Simulation summary

[r2SCAN meta-GGA] wurtzite-type GaN with magnesium substituted on 16.7% and silicon on 16.7% of the cation sites, (0001) film, equibiaxial strain 0%, one SQS realization (Ga32Mg8Si8N48), single polarization domain (remark: the same calculation in r2SCAN+rVV10 missed its lab check): piezoelectric strain coefficient d33,f of a clamped thin film, normal to the film plane = 2.39 pm/V
[DFT (PBEsol)] polar orthorhombic (Pca21) HfO2 with uncompensated vacancies on 1.56% of the O sites, (001) film at +2% biaxial strain, Hf32O63 cell, single domain, axis 1 the long one and 3 along the polarization as counted from fluorite (remark: not checked against measurements): piezoelectric strain coefficient d33,f of a clamped thin film, normal to the film plane = -6.12 pm/V
[DFT-LDA] polar orthorhombic (Pca21) Hf0.5Zr0.5O2 with Ge on 6.25% of the cation sites, (001) film at +2% biaxial strain, one quasi-random Hf15Zr15Ge2O64 cell, single domain, axis 1 the long one and 3 along the polarization as counted from fluorite (remark: not checked against measurements): piezoelectric strain coefficient d33,f of a clamped thin film, normal to the film plane = -6.41 pm/V
[DFT-LDA] wurtzite Al0.75Sc0.25N with B on 8.33% of the cation sites, (0001) film at -1% biaxial strain, one quasi-random Al32Sc12B4N48 cell, single domain (remark: the same calculation in r2SCAN+rVV10 missed its lab check): piezoelectric strain coefficient d33,f of a clamped thin film, normal to the film plane = 8.90 pm/V
[DFT (PBEsol)] wurtzite ZnO with 25% Cd on the cation sublattice, (0001) film, equibiaxial strain +2%, one SQS realization (Zn36Cd12O48), single polarization domain (remark: the same calculation in r2SCAN+rVV10 missed its lab check; the gap is narrow, which makes responses unsure): piezoelectric strain coefficient d33,f of a clamped thin film, normal to the film plane = 11.40 pm/V
[DFT-LDA] polar orthorhombic (Pca21) Hf0.5Zr0.5O2 with Sc on 6.25% of the cation sites and compensating vacancies on 1.56% of the O sites, (111) film at -1% biaxial strain, one quasi-random Hf15Zr15Sc2O63 cell, single domain, axis 1 the long one and 3 along the polarization as counted from fluorite (remark: not checked against measurements): piezoelectric strain coefficient d33,f of a clamped thin film, normal to the film plane = -1.76 pm/V
[DFT-LDA] polar orthorhombic (Pca21) ZrO2 with Gd on 6.25% of the cation sites and compensating vacancies on 1.56% of the O sites, (001) film at +3% biaxial strain, one quasi-random Zr30Gd2O63 cell, single domain, axis 1 the long one and 3 along the polarization as counted from fluorite (remark: not checked against measurements): piezoelectric strain coefficient d33,f of a clamped thin film, normal to the film plane = -7.02 pm/V
[DFT (PBEsol)] wurtzite-type AlN with calcium substituted on 16.7% and titanium on 16.7% of the cation sites, (0001) film, equibiaxial strain -2%, one SQS realization (Al32Ca8Ti8N48), single polarization domain (remark: the same calculation in r2SCAN+rVV10 missed its lab check): piezoelectric strain coefficient d33,f of a clamped thin film, normal to the film plane = 4.62 pm/V
[DFT-LDA] polar orthorhombic (Pca21) ZrO2 with Ce on 6.25% of the cation sites, (111) film at +1% biaxial strain, one quasi-random Zr30Ce2O64 cell, single domain, axis 1 the long one and 3 along the polarization as counted from fluorite (remark: not checked against measurements): piezoelectric strain coefficient d33,f of a clamped thin film, normal to the film plane = -1.59 pm/V
[DFT (PBEsol)] wurtzite GaN with 16.7% Lu on the cation sublattice, (0001) film, equibiaxial strain +1%, one SQS realization (Ga40Lu8N48), single polarization domain (remark: the same calculation in r2SCAN+rVV10 missed its lab check): piezoelectric strain coefficient d33,f of a clamped thin film, normal to the film plane = 5.53 pm/V
[DFT (PBEsol)] Pca2₁ Hf0.5Zr0.5O2 with 6.25% Lu on cation sites, compensated by vacancies on 1.56% of O sites, ε_biax = 0%, (001) film, one Hf15Zr15Lu2O63 SQS, monodomain, axes: 1 long, 3 along P (P = 0 in fluorite) (remark: not checked against measurements): piezoelectric strain coefficient d33,f of a clamped thin film, normal to the film plane = -3.42 pm/V
[DFT (PBEsol)] Pca2₁ HfO2 with 6.25% Sc on cation sites, compensated by vacancies on 1.56% of O sites, ε_biax = -2%, (001) film, one Hf30Sc2O63 SQS, monodomain, axes: 1 long, 3 along P (P = 0 in fluorite) (remark: not checked against measurements): piezoelectric strain coefficient d33,f of a clamped thin film, normal to the film plane = -1.49 pm/V
[r2SCAN+rVV10] w-Al0.75Sc0.25N with 6.25% Zr and 2.08% compensating vacancies on the cation sublattice, (0001) film, equibiaxial strain +2%, one SQS realization (Al32Sc12Zr3N48), single polarization domain (remark: this method missed its lab check; functionals disagree widely): piezoelectric strain coefficient d33,f of a clamped thin film, normal to the film plane = 18.70 pm/V
[DFT (PBEsol)] polar orthorhombic ZrO2 (space group Pca2₁), film orientation (111), biaxial strain -2%, domain state: single, tensor axes: 1 = long axis, 3 = P direction from the fluorite reference (remark: not checked against measurements): piezoelectric strain coefficient d33,f of a clamped thin film, normal to the film plane = -3.43 pm/V
[DFT-LDA] wurtzite-type AlN with zinc substituted on 16.7% and silicon on 16.7% of the cation sites, (0001) film, equibiaxial strain -3%, one SQS realization (Al32Zn8Si8N48), single polarization domain (remark: the same calculation in r2SCAN+rVV10 missed its lab check): piezoelectric strain coefficient d33,f of a clamped thin film, normal to the film plane = 1.86 pm/V
[r2SCAN+rVV10] polar orthorhombic (Pca21) HfO2 with Ca on 3.12% of the cation sites and compensating vacancies on 1.56% of the O sites, (001) film at +3% biaxial strain, one quasi-random Hf31CaO63 cell, single domain, axis 1 the long one and 3 along the polarization as counted from fluorite (remark: not checked against measurements): piezoelectric strain coefficient d33,f of a clamped thin film, normal to the film plane = -8.37 pm/V
[r2SCAN meta-GGA] polar orthorhombic (Pca21) ZrO2 with Y on 6.25% of the cation sites and compensating vacancies on 1.56% of the O sites, (001) film at +1% biaxial strain, one quasi-random Zr30Y2O63 cell, single domain, axis 1 the long one and 3 along the polarization as counted from fluorite (remark: not checked against measurements): piezoelectric strain coefficient d33,f of a clamped thin film, normal to the film plane = -4.55 pm/V
[DFT (PBEsol)] P6_3mc ZnO, biaxially strained (+3%) (0001) film, monodomain state (remark: not checked against measurements; may be wrong, to judge by measurements): piezoelectric strain coefficient d33,f of a clamped thin film, normal to the film plane = 10.74 pm/V
[r2SCAN meta-GGA] wurtzite GaN with Y on 8.33% of the cation sites, (0001) film at -2% biaxial strain, one quasi-random Ga44Y4N48 cell, single domain (remark: the same calculation in r2SCAN+rVV10 missed its lab check): piezoelectric strain coefficient d33,f of a clamped thin film, normal to the film plane = 1.97 pm/V
[DFT (PBEsol)] polar orthorhombic (Pca21) Hf0.5Zr0.5O2 with Ti on 6.25% of the cation sites, (001) film at -1% biaxial strain, one quasi-random Hf15Zr15Ti2O64 cell, single domain, axis 1 the long one and 3 along the polarization as counted from fluorite (remark: not checked against measurements): piezoelectric strain coefficient d33,f of a clamped thin film, normal to the film plane = -3.10 pm/V
[DFT (PBEsol)] w-AlN with 6.25% Hf and 2.08% compensating vacancies on the cation sublattice, (0001) film, equibiaxial strain -1%, one SQS realization (Al44Hf3N48), single polarization domain (remark: the same calculation in r2SCAN+rVV10 missed its lab check): piezoelectric strain coefficient d33,f of a clamped thin film, normal to the film plane = 4.79 pm/V
[r2SCAN meta-GGA] Ti-doped polar orthorhombic HfO2 (Pca2₁) with Ti on 6.25% of cation sites, ε_biax = -1%, (111) film, one Hf30Ti2O64 SQS, monodomain, axes: 1 long, 3 along P (P = 0 in fluorite) (remark: not checked against measurements): piezoelectric strain coefficient d33,f of a clamped thin film, normal to the film plane = -1.96 pm/V
[r2SCAN+rVV10] Pca2₁ HfO2 with 12.5% Gd on cation sites, compensated by vacancies on 3.12% of O sites, ε_biax = -2%, (111) film, one Hf28Gd4O62 SQS, monodomain, axes: 1 long, 3 along P (P = 0 in fluorite) (remark: not checked against measurements): piezoelectric strain coefficient d33,f of a clamped thin film, normal to the film plane = -2.40 pm/V
[r2SCAN+rVV10] Pca2₁ HfO2 with 9.38% Sr on cation sites, compensated by vacancies on 4.69% of O sites, cell and ions relaxed to zero stress, single Hf29Sr3O61 SQS cell, single-domain state, 1 along the long axis, 3 along P measured from the fluorite phase (remark: not checked against measurements; the polar phase is strongly distorted; functionals disagree widely): d33,f of a substrate-clamped film along the c axis = -1.88 pm/V
[r2SCAN+rVV10] lanthanum- and titanium-doped Pca2_1 HfO2 with the two dopants on 12.5% and 6.25% of the cation sites respectively and 3.12% of the O sites vacant for charge compensation, cell and ions relaxed to zero stress, single Hf26La4Ti2O62 SQS cell, single-domain state, 1 along the long axis, 3 along P measured from the fluorite phase (remark: not checked against measurements; the polar phase is strongly distorted; functionals disagree widely): d33,f of a substrate-clamped film along the c axis = -3.31 pm/V
[r2SCAN meta-GGA] polar orthorhombic (Pca21) HfO2 with Sr on 3.12% of the cation sites and compensating vacancies on 1.56% of the O sites, (111) film at -1% biaxial strain, one quasi-random Hf31SrO63 cell, single domain, axis 1 the long one and 3 along the polarization as counted from fluorite (remark: not checked against measurements): piezoelectric strain coefficient d33,f of a clamped thin film, normal to the film plane = -3.05 pm/V
[r2SCAN+rVV10] polar orthorhombic (Pca21) Hf0.5Zr0.5O2, (111) film at 0% biaxial strain, one quasi-random Hf16Zr16O64 cell, single domain, axis 1 the long one and 3 along the polarization as counted from fluorite (remark: not checked against measurements): piezoelectric strain coefficient d33,f of a clamped thin film, normal to the film plane = -2.18 pm/V
[r2SCAN+rVV10] wurtzite ZnO with 66.7% Mg on the cation sublattice, (0001) film, equibiaxial strain -2%, one SQS realization (Mg32Zn16O48), single polarization domain (remark: this method missed its lab check): piezoelectric strain coefficient d33,f of a clamped thin film, normal to the film plane = 5.96 pm/V
[DFT-LDA] Ti-doped polar orthorhombic Hf0.5Zr0.5O2 (Pca2₁) with Ti on 12.5% of cation sites, ε_biax = 0%, (111) film, one Hf14Zr14Ti4O64 SQS, monodomain, axes: 1 long, 3 along P (P = 0 in fluorite) (remark: not checked against measurements): piezoelectric strain coefficient d33,f of a clamped thin film, normal to the film plane = -2.14 pm/V
[DFT-LDA] wurtzite-type AlN with magnesium substituted on 25% and tantalum on 12.5% of the cation sites, (0001) film, equibiaxial strain -2%, one SQS realization (Al30Mg12Ta6N48), single polarization domain (remark: the same calculation in r2SCAN+rVV10 missed its lab check): piezoelectric strain coefficient d33,f of a clamped thin film, normal to the film plane = 6.21 pm/V
[r2SCAN+rVV10] Ti-doped polar orthorhombic ZrO2 (Pca2₁) with Ti on 12.5% of cation sites, cell and ions relaxed to zero stress, single Zr28Ti4O64 SQS cell, single-domain state, 1 along the long axis, 3 along P measured from the fluorite phase (remark: not checked against measurements): d33,f of a substrate-clamped film along the c axis = -8.62 pm/V
[r2SCAN meta-GGA] Pca2₁ HfO2 with 3.12% Ba on cation sites, compensated by vacancies on 1.56% of O sites, ε_biax = 0%, (001) film, one Hf31BaO63 SQS, monodomain, axes: 1 long, 3 along P (P = 0 in fluorite) (remark: not checked against measurements): piezoelectric strain coefficient d33,f of a clamped thin film, normal to the film plane = -3.37 pm/V